Computed values

formula; symmetry; case; method; result
cubic CaCu5 intermetallic; F-43m; cell parameters taken from LaCu5; HSE06; density of states within about 0.2 eV of the Fermi level 0.386 states/eV per atom
hexagonal Nb2Al intermetallic; P6_3/mmc; -; r²SCAN; "density of states within about 0.2 eV of the Fermi level 0.678 states/eV per atom; Drude plasma energy (mean over directions) 3.852 eV; Drude plasma energy (in the basal plane) 3.692 eV; Drude plasma energy (along c) 4.152 eV; resistivity times mean free path, ρλ (mean over directions) 12.81 10⁻¹⁶ Ω m²; resistivity times mean free path, ρλ (in the basal plane) 12.81 10⁻¹⁶ Ω m²"
hexagonal Pt2Cu intermetallic; P6_3/mmc; -; LDA+SOC; density of states within about 0.2 eV of the Fermi level 0.903 states/eV per atom
tetragonal NiZnAl intermetallic; P4_2/mmc; -; TM; density of states within about 0.2 eV of the Fermi level 0.374 states/eV per atom
rhombohedral BaGeF; R-3m; -; vdW-DF3-opt2; density of states within about 0.2 eV of the Fermi level 0.106 states/eV per atom
Sr4La2AlInO2; I4/mmm; -; LDA (VWN); density of states within about 0.2 eV of the Fermi level 0.448 states/eV per atom
monoclinic InB3Sb2As2; Cm; -; rev-vdW-DF2; density of states within about 0.2 eV of the Fermi level 0.170 states/eV per atom
rhombohedral Ga4AlAsBi4; R3m; cell parameters taken from Ga4AlAsSb4; SOGGA; density of states within about 0.2 eV of the Fermi level 0.074 states/eV per atom
Ag4NiAu; P4/mmm; -; PBEsol; "density of states within about 0.2 eV of the Fermi level 0.457 states/eV per atom; shear modulus (Hill average) 39.44 GPa; Young's modulus (Hill average) 108.2 GPa; elastic constant C11 195.4 GPa; elastic constant C12 99.78 GPa; elastic constant C13 129.2 GPa"
trigonal Pt2Ag intermetallic; P-3m1; -; LDA; "density of states within about 0.2 eV of the Fermi level 1.015 states/eV per atom; mean Fermi velocity 4.548 10⁵ m/s"
orthorhombic NiCu3 intermetallic; Pmmm; -; HSE06; "density of states within about 0.2 eV of the Fermi level 0.294 states/eV per atom; mean Fermi velocity 7.589 10⁵ m/s"
orthorhombic WMoAl2 intermetallic; Pmmm; -; optB88-vdW; density of states within about 0.2 eV of the Fermi level 0.652 states/eV per atom
orthorhombic TiNbZn intermetallic; Imm2; -; r²SCAN+SOC; "density of states within about 0.2 eV of the Fermi level 0.609 states/eV per atom; mean Fermi velocity 3.666 10⁵ m/s"
Ta8Hg; I4/mmm; -; HSE03; density of states within about 0.2 eV of the Fermi level 0.656 states/eV per atom
cubic Ta3CrRu4 intermetallic; Im-3m; cell parameters taken from V3CrRu4; WC; "density of states within about 0.2 eV of the Fermi level 0.661 states/eV per atom; spin polarisation near the Fermi level 31.40 %; largest spin moment on one atom 2.632 μB"
Ti2CGe MAX phase; P6_3/mmc; -; MS-PBEl; density of states within about 0.2 eV of the Fermi level 0.385 states/eV per atom